Computed values

Q: What does TASK give for monoclinic Li2 P1 Rb1 S1 Se3 (Cm, monoclinic)?
A: The hole mass (harmonic mean over directions) is 1.341 m_e.

Task: estimate the rVV10 result for triclinic Al4 At4 Se1 Te3 (P1, triclinic).
Answer: highest zone-centre vibration of the computed cell 362.7 cm⁻¹ and energy of mixing from AlSeAt and AlTeAt in the C2/m structure 4.826 meV/atom